With RPBE + defect scattering theory, we obtain for a vanadium-for-nickel substitution in orthorhombic NiSi (#62) (remark: not checked against measurements) a residual resistivity in the dilute limit (averaged over directions) of 30.7 μΩ cm per at.%.

Calculations on chlorine displaced off-center from the platinum lattice site in trigonal Pt2Al3 (#164) with PBEsol + defect scattering theory (remark: not checked against measurements) yield a residual resistivity in the dilute limit (averaged over directions) of 34.3 μΩ cm per at.%.

With PBEsol + defect scattering theory, we obtain for a F dopant on a Ru site in RuSi (Pm-3m) (remark: not checked against measurements) a residual resistivity in the dilute limit of 10.8 μΩ cm per at.%.

With LAK + defect scattering theory, we obtain for a silicon-for-copper substitution (Si_Cu) in monoclinic CuAl (#12) (the 2a Cu site, cell with β = 125°) (remark: not checked against measurements) a residual resistivity in the dilute limit (averaged over directions) of 7.44 μΩ cm per at.%.